When Ba3Co2O5 (space group Immm) is calculated with PBE+U, the V/N is 16.9 A^3/atom. When CaFeF4 (space group I4/mcm, no. 140) (-1.2% biaxial strain in the (001) plane) is calculated with DFT (PBEsol), the strain perpendicular to the (001) plane is 0.724 %. When Nb2Si6C5Ge3 (space group P3m1, no. 156) is calculated with rev-vdW-DF2, the density is 4.618 g/cm3, the average nearest-neighbor distance is 2.061 Å, the lattice parameter a is 3.106 Å, the length of lattice vector c is 27.21 Å and the first-shell ⟨d⟩ at the Nb site is 2.029 Å. We ran DFT (PBE) on Pb3SSe2 (space group I4/mmm, no. 139) and found that its V/N is 29.0 A^3/atom. When wurtzite BP (space group P63mc) is calculated with PW91, the C33 is 434.0 GPa and the C44 is 129.1 GPa. When HfTiW2Si4 (space group Pmm2, no. 25) is calculated with DFT (r2SCAN), the density is 9.441 g/cm3, the average nearest-neighbor distance is 2.576 Å, the lattice parameter a is 3.020 Å, the b is 7.865 Å, the length of lattice vector c is 5.231 Å and the ⟨d⟩ from the W site to its 6 NNs is 2.553 Å. We ran DFT (r2SCAN) on Cs3ScCl6 (space group Fm-3m, no. 225) (on the lattice of Rb3ScCl6) (remark: doubtful) and found that its m_e* is 1.78 m_0. We ran HSE06@PBE on a sheet of Bi2Te2Se and found that its computed band gap is 1.29 eV. We ran B3PW91 on hexagonal-diamond germanium (space group P63/mmc, no. 194) (remark: doubtful: the step to a band edge, which was taken from another method's bands, may not hold here) and found that its computed band gap is 0.00 eV. When Ti4Co5Ni (space group P4/mmm, no. 123) (+0.8% uniaxial strain along [100]) is calculated with EAM (force field), the total energy per atom referenced to zero strain is 0.077 meV per atom and the uniaxial stress (tension positive) is 0.229 GPa. We ran MACE-MPA-0 (machine-learned potential) on CuInBr4 (space group R-3m, no. 166) (remark: without LO-TO splitting) and found that its highest Γ-point phonon frequency is 305 cm⁻¹. When LaOI (space group P4/nmm) is calculated with PBE+D3, the E_f is -2.99 eV per atom. We ran PET-OMAD-S (machine-learned potential) on LiAsF6 (space group R-3) (-1% uniaxial strain along [11-20]) and found that its total energy per atom referenced to zero strain is 0.101 meV per atom and its uniaxial stress (tension positive) is -0.280 GPa. We ran DFT (PBEsol) on ZnCd2Hg3S3Te3 (space group Cm) (-0.5% biaxial strain in the (001) plane) and found that its total energy per atom referenced to zero strain is 0.359 meV per atom and its direction-averaged in-plane stress σ_ip (positive for tension) is -0.422 GPa. We ran DFT (r2SCAN) on Mg2GeZnS4 (space group P4mm) (+4.5% shear strain between [100] and [001]) and found that its longest Ge bond length in the first coordination shell is 2.787 Å. When Mn3Co2NiSi6 (space group Cmmm, no. 65) (on the lattice of Mn3Co2NiGe6) is calculated with DFT (PBEsol), the magnetic moment per atom is 0.38 μ_B/atom. We ran DFT (PBE) on B2 cobalt aluminide and found that its D(E) averaged from about 0.2 eV below to about 0.2 eV above E_F is 0.425 states/eV per atom, its Fermi-surface average of v_F is 2.817 10⁵ m/s, its modulus of rigidity (Hill average) is 109.6 GPa, its VRH Young's modulus is 273.3 GPa, its C11 is 279.9 GPa and its C12 is 129.7 GPa. In experiments on it, the Young's modulus is 294 GPa (B2). We ran DFT (PBE) on a 2D form of CoSb2Te4 (-1.5% biaxial strain in its plane) and found that its computed band gap is 0.00 eV. We ran rev-vdW-DF2 on NbTaSe2Te2 (space group P-6m2) and found that its density is 7.826 g/cm3, its average nearest-neighbor distance is 2.709 Å, its lattice parameter a is 3.528 Å, its length of lattice vector c is 13.53 Å and its ⟨d⟩ from the Nb site to its 6 NNs is 2.793 Å. We ran MACE-MPA-0 (machine-learned potential) on Li2MnCoAs2 (space group P-4m2) (-2.4% biaxial strain in the (001) plane) and found that its V/N is 14.6 A^3/atom. We ran r2SCAN+D3(BJ) on MoReSe3Te (space group P3m1, no. 156) (at 6 GPa) and found that its computed band gap is 0.00 eV. When MgZnO2 (space group Cm) (Cm order with 56% unlike pairs) is calculated with MACE-MPA-0 (machine-learned potential), the V/N is 12.3 A^3/atom. When Sr3Ca3Au2Hg2 (space group Amm2, no. 38) (-1% biaxial strain in the (001) plane) is calculated with DFT (PBEsol), the lattice parameter a is 4.263 Å, the b is 11.67 Å, the length of lattice vector c is 12.07 Å, the density is 6.517 g/cm3, the average nearest-neighbor distance is 3.145 Å and the shortest Sr nearest-neighbour distance is 3.190 Å. We ran SevenNet-l3i5 (machine-learned potential) on Ca2ZrTiO6 (space group P4mm) (remark: doubtful: it relaxed to a cell whose proportions differ from the given one's by over 8%) and found that its E_f is -3.11 eV per atom.